Compound, Symmetry, Method, Fermi-level band narrowing in r2SCAN-based single-shot GW [%], G0W0 occupied bandwidth (r2SCAN starting point) [eV], G0W0 quasiparticle weight at the Fermi level (r2SCAN starting point)
Ba₅GeBr₄, I4/m, G₀W₀@r2SCAN, 2, 1.84, 0.65
Rb₂Tl₂Br₅, Ima2, G₀W₀@r2SCAN, -31, 7.52, 0.609
In₃Se₂S₂, C2/m, G₀W₀@r2SCAN, -4, 7.81, 0.703
NaSn₄S₈, C2/m, G₀W₀@r2SCAN, -1, 0.40, 0.617
Cs4BaI5, R-3m, G₀W₀@r2SCAN, -16, 0.41, 0.584
TlSn₄S₈, C2/m, G₀W₀@r2SCAN, -3, 0.52, 0.598
ZrP2, Pnma, G₀W₀@r2SCAN, -5, 7.31, 0.736
Ba₃Bi₄O₁₂, Im-3m, G₀W₀@r2SCAN, -9, 13.21, 0.685
2H-NbSe2, P63/mmc, G₀W₀@r2SCAN, 2, 5.83, 0.65
HfTaSe4, C2/m, G₀W₀@r2SCAN, -3, 6.60, 0.684
CaGa₂Al₂, I4/mmm, G₀W₀@r2SCAN, -3, 10.86, 0.734
Sr₂Nb₅O₉, P4/mmm, G₀W₀@r2SCAN, 0.00, 9.35, 0.655
Ti₂NbO₆, P-31m, G₀W₀@r2SCAN, 13, 0.40, 0.544
HfAs₂, Pnma, G₀W₀@r2SCAN, -6, 7.25, 0.746
Cs2Hf3Se6, C2/m, G₀W₀@r2SCAN, 0.00, 0.64, 0.646
Cs₂HgAsBr₆, Fm-3m, G₀W₀@r2SCAN, -1, 7.30, 0.679
GeSb3Se6, R3, G₀W₀@r2SCAN, -9, 5.08, 0.657
beta-Sr₂GeN₂, -, G₀W₀@r2SCAN, -10, 4.58, 0.677
Bi₂Ge₃S₆, R3m, G₀W₀@r2SCAN, -9, 9.15, 0.701
Ba4Pb3BiO12, P2/m, G₀W₀@r2SCAN, -15, 11.52, 0.677
Ta2TeSe2, P21/m, G₀W₀@r2SCAN, -1, 7.33, 0.691
Na₂Ca₂Ta₃O₁₀, I4/mmm, G₀W₀@r2SCAN, -8, 1.28, 0.608
Sr₂N, R-3m, G₀W₀@r2SCAN, 1, 3.34, 0.60
Ca₃Bi₂O₇, Cmc2₁, G₀W₀@r2SCAN, -9, 1.46, 0.589
Li₂HgBi, I4/mmm, G₀W₀@r2SCAN, 0.00, 6.22, 0.743
Bi₄GaTe₇, P-3m1, G₀W₀@r2SCAN, -6, 6.53, 0.737
KTa₂Te₄, C2/m, G₀W₀@r2SCAN, -4, 5.73, 0.648
Cs2TlMgBr6, Fm-3m, G₀W₀@r2SCAN, -16, 5.17, 0.546
GeSbTe₃, R3m, G₀W₀@r2SCAN, 0.00, 9.65, 0.722
PbTa₃S₆, P6₃/mcm, G₀W₀@r2SCAN, -4, 7.06, 0.66
TiS, P-6m2, G₀W₀@r2SCAN, -4, 2.28, 0.656
Sn₅SbTe₄, R-3m, G₀W₀@r2SCAN, -1, 8.14, 0.737